Computed values

At the rev-vdW-DF2 level, atomic Br coadsorbed with a pre-existing Si adlayer (7.3 atoms nm⁻²) on Si-terminated tetragonal MoSi2(112) (supercell area of 1.24 nm²) (remark: the surface itself rearranges; the layer rearranges into a lower form than its reference; the search may have missed a lower arrangement of the layer) shows a nearest-neighbour Br_ads–Si_surf distance of 2.30 Å.
According to r²SCAN+rVV10, atomic Br adsorbed on Si0.5Ge0.5(100)-(2×1), with one H on each dimer atom (θ = 0.82 nm⁻²) (remark: one random arrangement of the alloy; a bond of the surface opens) has a shortest interfacial Br-Si bond, adsorbate Br to substrate Si of 2.24 Å.
According to rev-vdW-DF2, CH3Br* on Si-terminated t-WSi2(112) has a nearest-neighbour Br_ads–Si_surf distance of 2.88 Å, an intramolecular C–H bond length of the adsorbed species of 1.09 Å and an intramolecular C–Br bond length of the adsorbed species of 1.97 Å.